Simulation summary

Task: estimate the r2SCAN+rVV10 and r2SCAN result for ScSbTe3 [Pnma].
Answer: strongest infrared line wavenumber 172 cm^-1, band strength A of the most intense IR absorption 471 km/mol, total integrated IR intensity 1696 km/mol and maximum polar-mode LO frequency ω_LO 258 cm^-1